Simulation summary

crystal	case	functional	remark	result
the aqueous cleavage of the Ge-O bond of Ge(OH)3-OSiH3 (a cluster model of SiGe's oxide) by HF2⁻	3 further explicit waters, etchant at 1 mol/L, associative path	ωB97M-V/SMD//B3LYP-D4	this method missed its lab check; the change with temperature is unreliable	Gibbs energy barrier at 80 °C (largest rise from the reactants or any minimum reached first) 44.6 kJ/mol; log10 of the Eyring rate per bond in s⁻¹ (80 °C, 1 mol/L of etchant) 6.3
Ta–O bond cleavage in TaO(OH)₂-OTaO(OH)₂ (a cluster model of Ta₂O₅) by Cl⁻ in aqueous solution	3 further explicit waters, etchant at 1 mol/L, a path on which the metal first binds the new group	ωB97M-V/SMD//B3LYP-D4	this method missed its lab check; the change with temperature is unreliable; the metal has fewer neighbors than in many solids, so may react far more easily than its film; the metal may hold too few waters; ωB97M-V's barriers on metals are below measured ones; forms with a further bridge, which can be much lower, were left out	Gibbs energy barrier at 80 °C (largest rise from the reactants or any minimum reached first, even off the path) 64.2 kJ/mol; log10 of the Eyring rate per bond in s⁻¹ (80 °C, 1 mol/L of etchant) 3.4